DFT results

- copper (Cu) [Fm-3m, cubic], Si solute atom at the (111) surface, Si adsorbed against a close-packed step (type B, triangular microfacet), adatom spacing 7.6 Å along the step, unreconstructed vicinal (332) with 11.7 Å terraces: DFT-PBEsol vertical position with respect to the bulk-terminated step edge (positive upward) -0.25 angstrom, lateral offset from the unrelaxed step edge toward the lower terrace 1.97 angstrom, shortest Si-Cu interatomic distance 2.33 angstrom
- ruthenium metal (Ru) [P63/mmc, hexagonal], In solute atom at the (0001) surface, unreconstructed vicinal (01-19), alternating A/B steps, avg. terrace width 10.5 Å, In site: step-attached adatom at close-packed A step (square microfacet), step coverage: 1 In/8.1 Å: DFT-PBEsol vertical position with respect to the bulk-terminated step edge (positive upward) 0.12 angstrom, lateral offset from the unrelaxed step edge toward the lower terrace 2.36 angstrom, shortest In-Ru interatomic distance 2.76 angstrom
- molybdenum (Mo) [Im-3m, cubic], adsorbed N* on the (110) facet, unreconstructed, with the step along [1-11], on the vicinal (5 4 -1) surface with terraces 11.5 Å wide, one N per 8.1 Å of step, with N at the step, bonded to 1 Mo of the terrace, 2 Mo of the step's foot and 1 Mo of the step's edge: DFT-PBEsol vertical position with respect to the bulk-terminated step edge (positive upward) -0.92 angstrom, lateral offset from the unrelaxed step edge toward the lower terrace 2.10 angstrom, shortest N-Mo interatomic distance 2.04 angstrom